Computed values

Compound & Space group & Theory & Energy relative to the composition-weighted average of LiH and NaH in their Fm-3m forms [meV/atom] \\
\hline
NaLi$_{3}$H$_{4}$ & #221 & MS2 & 58.49 \\